Calculated properties

r2SCAN gives interstitial H near the interface of Si4O5N2 on Si(001) (0.0 Å into the amorphous Si4O5N2 from interface 1, bonded to 1 Si at charge +1, bonded to 1 Si at charge -1) (remark: one site in one model; shallow levels aren't counted; includes a wider rearrangement of the stack; its rebonding leaves an atom further out short of a bond) a stable charge with the Fermi level at the VBM of Si of 1 e and a stable charge with the Fermi level at the CBM of Si of -1 e.
r2SCAN on HSE06 geometries gives the Ga–N complex (Ga(In)–N(O)) in bixbyite indium(III) oxide (Ia-3, No. 206) (charge +2, spin 1/2, on the In site with 6 O at a mean 2.19 Å, about C1 symmetry, nucleus: O with 1 N at 1.36 Å and 2 In at 2.26 to 2.34 Å, 1.36 Å from the atom with the most spin) (remark: in a test radical the isotropic part was over 25% off the all-electron value) an isotropic ¹⁷O hyperfine coupling a of -37.0 MHz and an axial ¹⁷O hyperfine coupling b (A∥ = a + 2b) of -37.5 MHz.
r2SCAN+rVV10 gives strontium and tungsten co-doped Hf0.5Zr0.5O2, antipolar orthorhombic phase (Pbca), at 3.12% and 3.12% of cation sites, respectively (fully relaxed, single Hf15Zr15SrWO64 SQS) (remark: not checked against measurements) a shortest edge of the pseudocubic cell of 5.024 Å, a middle edge of the pseudocubic cell of 5.080 Å and a longest edge of the pseudocubic cell of 5.245 Å.
rev-vdW-DF2 gives the reaction CHCHNCH* → CHCHN* + CH* on Al-terminated NiAl(100) (remark: not checked against measurements) a reaction energy (each species adsorbed separately) of -1.15 eV.
r2SCAN with HSE06 band edges gives Sc on C's site in Si2CN4 (Aea2) (with the pure elements as reservoirs) (remark: not converged with the cell's size; not checked against measurements) a formation energy with Fermi level in mid gap of 0.56 eV and a most stable charge with Fermi level in mid gap of 0.00 e.
r2SCAN with HSE06 band edges predicts that an Er substitutional on B in Al7BN8 (Cm, no. 8) (ordered alloy, μ(Er) = 0 eV, μ(B) = 0 eV, with μ = 0 for each pure element) (remark: not converged with the cell's size; the guest's 4f shell is frozen; not checked against measurements) has a formation energy with Fermi level at valence band top (charge 0) of -2.31 eV and a formation energy with Fermi level in mid gap of -2.31 eV.
ωB97X-D3(BJ) gives the pre-reaction complex of the gas-phase ligand exchange SnCl2 + AlH(CH3)2 → SnHCl + Al(CH3)2Cl (spin multiplicity 1) an entropy at 298 K and 1 bar relative to the separated reactants of -174.6 J/(mol K), a Sn-C distance (additional bond between the two reactants) of 2.47 Å, a Sn-C Mayer bond order (additional bond between the two reactants) of 0.53 and a total Hirshfeld charge on the first reactant's atoms of 0.03 e.
r2SCAN ΔSCF on r2SCAN+rVV10 geometries predicts that a Ta atom (bonded to 5 N, and to O of the surface) of intact adsorbed Ta(NMe2)5 on dried non-crystalline SiO2 with strained, surface-exposed Si and free OH at an areal density of 1.4 nm⁻² (areal coverage of 0.69 per square nanometer) (remark: not checked against measurements; one small patch, and a learned potential made the glass; the surface is metastable, as it has a lower form; at best metastable, as a reacted form is lower; less sure for a transition metal in a compound) has a core-level Ta 4f7/2 binding-energy shift (relative to Ta bonded to 5 N in gaseous Ta(NMe2)5) of 1.98 eV, an initial-state part of the Ta 4f7/2 shift (relative to Ta bonded to 5 N in gaseous Ta(NMe2)5) of 2.65 eV and a final-state (screening) part of the Ta 4f7/2 shift (relative to Ta bonded to 5 N in gaseous Ta(NMe2)5) of -0.67 eV.
ωB97M-V//ωB97X-D3(BJ) predicts that the gas-phase dissociation Ti(OMe)4(NHMe2)⁻ → Ti(OMe)3(NHMe2) + OCH3⁻ (remark: not checked against measurements) has a dissociation energy at 0 K of 2.74 eV.
HSE06 on r2SCAN geometries predicts that a Ga atom (bonded to 4 O; 3.45 Å from the defect) at interstitial H (charge -1; as a hydroxyl; nearest metals Ga at 2.4 Å, Ga at 2.5 Å, In at 2.5 Å, Ga at 3.3 Å and Ga at 3.5 Å) in a-In–Ga–Zn–O with cation ratio In:Ga:Zn = 1:4:1 (remark: such values missed their lab check; a learned potential made the glass; the structure isn't a minimum in HSE06; metals trap two of the electrons, and in HSE06 such forms are almost never as stable as charge +1; includes a lasting rearrangement of the glass) has a quadrupole coupling C_Q of ⁷¹Ga of 7.4 MHz.
transition-state theory with Eckart tunneling on PBE0-D3(BJ)//ωB97X-D3(BJ) gives the gas-phase abstraction Ir(EtCp)(CO)2 + H → Ir(cyclo[C(CHCH3)CHCHCHCH])(CO)2 + H2 (remark: not checked against measurements) a log10 of the rate constant in cm³ molecule⁻¹ s⁻¹ (100 °C, high-pressure limit) of -12.5, a log10 of the rate constant in cm³ molecule⁻¹ s⁻¹ (200 °C, high-pressure limit) of -12.2, a log10 of the rate constant in cm³ molecule⁻¹ s⁻¹ (300 °C, high-pressure limit) of -11.9 and a log10 of the rate constant in cm³ molecule⁻¹ s⁻¹ (400 °C, high-pressure limit) of -11.7.
rev-vdW-DF2 gives CoCl2 adsorbed on Si-terminated CoSi2(111) precovered with 9.0 Cl per nm² (surface cell area 1.12 nm²) (remark: this method missed its lab check on clean surfaces; the surface itself rearranges; the layer rearranges into a higher form than its reference, and a lower one may exist; an adsorbed state may be short-lived; may include a further rebuilding of the surface) an adsorption energy (negative if bound) of -0.99 eV and a change in adsorption energy from the clean surface (positive if weaker) of 2.56 eV.
r2SCAN gives an O vacancy near the interface of amorphous ZrO2 on amorphous Al2O3 (0.6 Å into the amorphous ZrO2 from interface 1, total charge +2, reaction: H in the O vacancy + H on a nearby anion → the vacancy + H2) (remark: one path at one site in one model; the start is hardly a minimum; the reactants have a lower arrangement; the products have a lower arrangement; only H's modes are counted, with one too many at the saddle; not checked against measurements) a zero-point correction to the forward barrier (with hydrogen) of -0.069 eV, a zero-point correction to the forward barrier (with deuterium) of -0.049 eV, a zero-point correction to the reverse barrier (with hydrogen) of -0.049 eV, a zero-point correction to the reverse barrier (with deuterium) of -0.034 eV, a zero-point correction to the reaction energy (with hydrogen) of -0.020 eV and a zero-point correction to the reaction energy (with deuterium) of -0.014 eV.
r2SCAN+rVV10 predicts that a surface Hf atom (bonded to 6 O, and to C of the adsorbate; 1.6 Å below the adsorbate-free surface's top heavy atom) beside the adsorbed product of the step Ni(CO)4 → Ni(CO)3* + CO on hydroxylated m-HfO2(-111) slab with 2.3 singly coordinated and 2.3 bridge-bonded OH groups per nm² of surface (areal coverage of 0.76 per square nanometer) (remark: the product may have lower forms) has a shortest bond length Hf-O of 2.01 Å, a longest bond length Hf-O of 2.29 Å and a bond length Hf-C (to the adsorbate) of 2.90 Å.
r2SCAN+rVV10 predicts that the band of the N-C stretch of CH3 bonded to N (mixed with the C-C stretch of CH3 bonded to C; the 3rd highest in wavenumber of 3 such; 2 modes per cell) at the reacting site after the step N-H* + Hf(NEtMe)4 → N-Hf(NEtMe)3* + HNEtMe on β-Si3N4(0001) surface terminated with 6.0 NH2 and 6.0 NH per nm² (cell area 1.5 nm²) (remark: not checked against measurements; the product may have lower forms) has an infrared intensity (per cell, field normal to the surface) of 3.1 km/mol.
HSE06-D3(BJ)//r2SCAN+rVV10 with a ωB97M-V cluster correction gives the etch step (*Ge)2(*GeH)GeH + Br(g) → (*Ge)2(*GeH)Ge• + HBr(g) (Br• taking H) on Ge(100)-(2×1), with one H on each dimer atom (1.28 nm² cell) (remark: r2SCAN+rVV10 missed its lab check on barriers; no saddle was found; semilocal DFT tends to lower or remove radicals' barriers; the barrier from the intact adsorbed state is unknown; the path is probably at a poor site) an overall barrier (largest rise from any state to a later one, desorption included) of 0.22 eV.
HSE06 predicts that an Ir substitutional on Zr (Ir(Zr)) in baddeleyite (zirconium dioxide) (M_tot = 2 μ_B at q = +1, M_tot = 1 μ_B at q = 0) (remark: the spin is unsure; the host also self-traps holes; such values missed their lab check) has an emission width at 0 K (hole capture at charge 0) of 0.49 eV.
r2SCAN ΔSCF on r2SCAN+rVV10 geometries gives a Ti atom (bonded to 4 N, and to 2 Al of the surface) of intact adsorbed Ti(NMe2)4 on bare Al(111) (coverage 0.91 per nm²) (remark: its lab check passed, but had no case like this; partly dissociated, with a bond stretched by over 18%; its calibration, in a metal, may not carry over; less sure for a transition metal in a compound) a core-level Ti 2p3/2 binding energy (from the Fermi level, calibrated to one measured line) of 455.18 eV.
r2SCAN gives an ordered alloy with Nb substituting for 1 of 16 Cu atoms in copper (Fm-3m, No. 225) (neutral Cu15Nb cell of space group Im-3m, uniaxial tension along [110], other stress components relaxed) a transverse strain (along [001], at 1% tensile strain) of -0.9 %, a transverse strain (along [001], at 2.5% tensile strain) of -2.3 %, a transverse strain (along [001], at 5% tensile strain) of -5.0 %, a transverse strain (along [001], at 6.2% tensile strain) of -6.4 %, a transverse strain (along [001], at 7.5% tensile strain) of -8.1 % and a transverse strain (along [001], at 10% tensile strain) of -12.4 %.
TASK gives interstitial hydrogen near the interfaces of a ZrO2/SiO2 bilayer dielectric on Si(001) (1.0 Å from the second SiO2/ZrO2 interface, numbered 3, into amorphous ZrO2, charge +1 bonded to 1 O, charge -1 bonded to 2 Zr) (remark: one site in one model; one charge is only metastable; the H stays a proton, with its electrons on the stack's own atoms; the same calculation in HSE06 missed its lab check) a transition level above valence band of Si (+1/0) of 1.71 eV.
HSE06 on r2SCAN geometries predicts that a Zn atom (bonded to 4 O; 3.28 Å from the defect) at interstitial H (charge -1; as H on metal; nearest metals Ga at 1.7 Å, In at 1.9 Å, Ga at 2.8 Å, Ga at 3.0 Å and Ga at 3.0 Å) in a-In–Ga–Zn–O with cation ratio In:Ga:Zn = 2:3:1 (remark: such values missed their lab check; a learned potential made the glass; usually not the lowest form at this charge; the sign means little, as η is near 1) has a quadrupole coupling C_Q of ⁶⁷Zn of -20.7 MHz.
rev-vdW-DF2 predicts that a single Si adatom on monolayer h-BN (remark: the same calculation in r2SCAN+rVV10 missed its lab check on barriers) has a hopping diffusion barrier in the easiest direction of 0.420 eV.
PBE0-D3(BJ)//ωB97X-D3(BJ) gives the reactant complex of the gas-phase abstraction Cu(iPr-amd) + O → Cu(CH3CH(CH3)NC(CH3)NC(CH3)CH3) + OH (triplet; iPr-amd: N,N'-diisopropylacetamidinate) (remark: not checked against measurements) an enthalpy at 298 K relative to the separated reactants of -267.3 kJ/mol.
PBEsol on HSE06 geometries gives Re on Si's site in 4H-SiC (P63mc) (4H polytype, charge 0, spin 1/2, on the hexagonal site of Si, about Cs symmetry, nucleus: Si with 4 C at 1.88 to 1.90 Å, 3.1 Å from the atom with the most spin, mean of 2 alike) (remark: a mean over unlike nuclei or directions) a net spin on the atom (in its Voronoi cell) of 0.021 electrons.
rev-vdW-DF2//r2SCAN+rVV10 gives the reaction SiCl4 → SiCl3* + Cl* (dissociative adsorption) on bare Pt(111) (1.07 nm² cell) (remark: not checked against measurements; its electronic state is in doubt) an adsorption energy before reaction (negative if bound) of -0.41 eV, a reaction energy (from the separated reactants to the product) of -1.26 eV and a reaction energy (from the separated reactants to the product, at the best site found) of -1.39 eV.
r2SCAN predicts that an O vacancy near the interface of amorphous ZrO2 on amorphous SiO2 (1.2 Å into the amorphous ZrO2 from interface 1) (remark: one site in one model; a metastable level in HSE06; the glass itself may hold the carrier; the same calculation in HSE06 missed its lab check) has a transition level above valence band of amorphous ZrO2 (+1/0) of 3.03 eV.
PBE0-D3(BJ)//ωB97X-D3(BJ) predicts that the gas-phase protolysis MoH2(EtCp)2 + CH3OH → MoH(CH3O)(EtCp)2 + H2 (remark: the same calculation in ωB97M-V missed its lab check on transition metals' reaction enthalpies) has a reaction enthalpy at 298 K of 15.8 kJ/mol.
PBEsol predicts that a cluster of 3 niobium atoms on a bare (10-10)-oriented wurtzite ZnO substrate (lowest-energy isomer identified, without surface reaction) (remark: the same calculation in r2SCAN+rVV10 missed its lab check; rests on an intact structure that is metastable against reacting with the surface) has a binding energy per atom against isolated adatoms (positive if bound) of 1.80 eV and an energy per atom relative to the bulk metal of 1.98 eV.
TASK predicts that W_Ga-H complex near the a-HfO2/a-InGaZnO4 interface (in the amorphous InGaZnO4, 1.4 Å away from interface 1) (remark: one site in one model; shallow levels aren't counted; includes a wider rearrangement of the stack) has a stable charge across the gap of amorphous InGaZnO4 of 4 e.
r2SCAN predicts that an O atom (bonded to 2 In, 1 Ga and 1 Zn at 1.87 to 2.15 Å) in a-In–Ga–Zn–O with cation ratio In:Ga:Zn = 4:1:1 (sample 5, generated by quenching, no defect introduced) (remark: such values missed their lab check; a learned potential made the glass) has a quadrupole coupling C_Q of ¹⁷O of 3.25 MHz and a field-gradient asymmetry η of 0.41.
r2SCAN on a learned potential's geometries predicts that one hydrogen atom introduced into the amorphous Ru72B28 structure (average over structural realizations) (remark: a learned potential made the glass) has a mean hop length along the easiest endless path of 1.4 Å.
HSE06 on r2SCAN geometries gives an O atom (bonded to 4 In; 2.86 Å from the defect) at an O vacancy (charge +2; the missing O was bonded to 2 In and 1 Zn; nearest metals Zn at 2.3 Å, In at 2.5 Å, In at 2.9 Å, Zn at 3.2 Å and In at 3.2 Å) in amorphous oxide of In and Zn in the atomic ratio 5:1 (remark: such values missed their lab check; a learned potential made the glass) a quadrupole coupling C_Q of ¹⁷O of 4.40 MHz.